Heusler MnIr2Ga was studied in r2SCAN meta-GGA, where its electronic density of states near the Fermi level (within about 0.2 eV) equals 0.573 states/eV per atom, its ⟨vF⟩ equals 3.499 10⁵ m/s, its spin polarization P close to the Fermi level equals 86.09 % and its highest spin magnetic moment among all atomic sites equals 3.729 μ_B.